Computed values

amorphous In-Ga-Zn oxide (In:Ga:Zn = 1:2:1), defect-free, quenched sample 2 | LAK ΔSCF on r2SCAN geometries (remark: such values missed their lab check; a learned potential made the glass) | Δ[E_B(O 1s) − E_B(In 3d)] (mean binding energies, relative to crystalline In₂O₃) 0.07 eV | Δ(ΔBE) vs. crystalline β-Ga₂O₃ (mean O 1s BE minus mean Ga 2p BE) -0.27 eV | Δ[E_B(O 1s) − E_B(Zn 2p)] (mean binding energies, relative to crystalline ZnO) -0.37 eV
non-crystalline In-Zn oxide of metal composition In:Zn = 1:1, defect-free, quenched sample 3 | HSE06 ΔSCF on r2SCAN geometries (remark: such values missed their lab check; a learned potential made the glass) | Δ[E_B(O 1s) − E_B(In 3d)] (mean binding energies, relative to crystalline In₂O₃) -0.03 eV | Δ[E_B(O 1s) − E_B(Zn 2p)] (mean binding energies, relative to crystalline ZnO) -0.46 eV
non-crystalline In–Ga–Zn oxide with [In]:[Ga]:[Zn] = 4:1:1, defect-free, quenched sample 3 | LAK ΔSCF on r2SCAN geometries (remark: such values missed their lab check; a learned potential made the glass) | Δ[E_B(O 1s) − E_B(In 3d)] (mean binding energies, relative to crystalline In₂O₃) -0.07 eV | Δ(ΔBE) vs. crystalline β-Ga₂O₃ (mean O 1s BE minus mean Ga 2p BE) -0.42 eV | Δ[E_B(O 1s) − E_B(Zn 2p)] (mean binding energies, relative to crystalline ZnO) -0.70 eV
non-crystalline In-Zn oxide of metal composition In:Zn = 1:3, defect-free, quenched sample 2 | r2SCAN ΔSCF (remark: such values missed their lab check; a learned potential made the glass) | Δ[E_B(O 1s) − E_B(In 3d)] (mean binding energies, relative to crystalline In₂O₃) 0.03 eV | Δ[E_B(O 1s) − E_B(Zn 2p)] (mean binding energies, relative to crystalline ZnO) -0.44 eV
non-crystalline In–Ga–Zn oxide with [In]:[Ga]:[Zn] = 2:1:2, defect-free | HSE06 ΔSCF on r2SCAN geometries (remark: such values missed their lab check; a learned potential made the glass) | change in the mean binding-energy difference O 1s less In 3d (relative to crystalline In2O3, highest of 4 quenched samples) 0.09 eV | between-sample variability (1 s.d.) of the shift in the mean O 1s binding energy referenced to In 3d, for 4 quenched samples 0.07 eV | change in the mean binding-energy difference O 1s less Zn 2p (relative to crystalline ZnO, mean over 4 quenched samples) -0.39 eV | change in the mean binding-energy difference O 1s less Zn 2p (relative to crystalline ZnO, lowest of 4 quenched samples) -0.46 eV | change in the mean binding-energy difference O 1s less Zn 2p (relative to crystalline ZnO, highest of 4 quenched samples) -0.31 eV | between-sample variability (1 s.d.) of the shift in the mean O 1s binding energy referenced to Zn 2p, for 4 quenched samples 0.07 eV
low-density amorphous InGaZnO₄ (5.24 g/cm³), defect-free, quenched sample 2 | HSE06 ΔSCF on r2SCAN geometries (remark: such values missed their lab check; a learned potential made the glass) | Δ[E_B(O 1s) − E_B(In 3d)] (mean binding energies, relative to crystalline In₂O₃) 0.11 eV | Δ(ΔBE) vs. crystalline β-Ga₂O₃ (mean O 1s BE minus mean Ga 2p BE) -0.25 eV | Δ[E_B(O 1s) − E_B(Zn 2p)] (mean binding energies, relative to crystalline ZnO) -0.26 eV
non-crystalline In–Ga–Zn oxide with [In]:[Ga]:[Zn] = 2:2:1, defect-free, quenched sample 3 | LAK ΔSCF on r2SCAN geometries (remark: such values missed their lab check; a learned potential made the glass) | Δ[E_B(O 1s) − E_B(In 3d)] (mean binding energies, relative to crystalline In₂O₃) -0.01 eV | Δ(ΔBE) vs. crystalline β-Ga₂O₃ (mean O 1s BE minus mean Ga 2p BE) -0.40 eV | Δ[E_B(O 1s) − E_B(Zn 2p)] (mean binding energies, relative to crystalline ZnO) -0.42 eV
non-crystalline In–Ga–Zn oxide with [In]:[Ga]:[Zn] = 1:3:2, defect-free, quenched sample 5 | LAK ΔSCF on r2SCAN geometries (remark: such values missed their lab check; a learned potential made the glass) | Δ[E_B(O 1s) − E_B(In 3d)] (mean binding energies, relative to crystalline In₂O₃) 0.25 eV | Δ(ΔBE) vs. crystalline β-Ga₂O₃ (mean O 1s BE minus mean Ga 2p BE) -0.18 eV | Δ[E_B(O 1s) − E_B(Zn 2p)] (mean binding energies, relative to crystalline ZnO) -0.30 eV
non-crystalline In-Ga oxide of metal composition In:Ga = 3:1, defect-free, quenched sample 2 | LAK ΔSCF on r2SCAN geometries (remark: such values missed their lab check; a learned potential made the glass) | Δ[E_B(O 1s) − E_B(In 3d)] (mean binding energies, relative to crystalline In₂O₃) 0.01 eV | Δ(ΔBE) vs. crystalline β-Ga₂O₃ (mean O 1s BE minus mean Ga 2p BE) -0.40 eV
non-crystalline In–Ga–Zn oxide with [In]:[Ga]:[Zn] = 2:1:1, defect-free | HSE06 ΔSCF on r2SCAN geometries (remark: such values missed their lab check; a learned potential made the glass) | change in the mean binding-energy difference O 1s less In 3d (relative to crystalline In2O3, highest of 7 quenched samples) 0.07 eV | between-sample variability (1 s.d.) of the shift in the mean O 1s binding energy referenced to In 3d, for 7 quenched samples 0.04 eV | change in the mean binding-energy difference O 1s less Zn 2p (relative to crystalline ZnO, mean over 7 quenched samples) -0.40 eV | change in the mean binding-energy difference O 1s less Zn 2p (relative to crystalline ZnO, lowest of 7 quenched samples) -0.49 eV | change in the mean binding-energy difference O 1s less Zn 2p (relative to crystalline ZnO, highest of 7 quenched samples) -0.21 eV | between-sample variability (1 s.d.) of the shift in the mean O 1s binding energy referenced to Zn 2p, for 7 quenched samples 0.09 eV
non-crystalline In–Ga–Zn oxide with [In]:[Ga]:[Zn] = 2:1:3, defect-free, quenched sample 2 | HSE06 ΔSCF on r2SCAN geometries (remark: such values missed their lab check; a learned potential made the glass) | Δ[E_B(O 1s) − E_B(In 3d)] (mean binding energies, relative to crystalline In₂O₃) -0.03 eV | Δ(ΔBE) vs. crystalline β-Ga₂O₃ (mean O 1s BE minus mean Ga 2p BE) -0.36 eV | Δ[E_B(O 1s) − E_B(Zn 2p)] (mean binding energies, relative to crystalline ZnO) -0.30 eV
non-crystalline In–Ga–Zn oxide with [In]:[Ga]:[Zn] = 3:1:2, defect-free, quenched sample 2 | LAK ΔSCF on r2SCAN geometries (remark: such values missed their lab check; a learned potential made the glass) | Δ[E_B(O 1s) − E_B(In 3d)] (mean binding energies, relative to crystalline In₂O₃) -0.02 eV | Δ(ΔBE) vs. crystalline β-Ga₂O₃ (mean O 1s BE minus mean Ga 2p BE) -0.47 eV | Δ[E_B(O 1s) − E_B(Zn 2p)] (mean binding energies, relative to crystalline ZnO) -0.32 eV
amorphous In-Ga oxide (In:Ga = 1:5), defect-free, quenched sample 1 | HSE06 ΔSCF on r2SCAN geometries (remark: such values missed their lab check; a learned potential made the glass) | Δ[E_B(O 1s) − E_B(In 3d)] (mean binding energies, relative to crystalline In₂O₃) 0.24 eV | Δ(ΔBE) vs. crystalline β-Ga₂O₃ (mean O 1s BE minus mean Ga 2p BE) -0.11 eV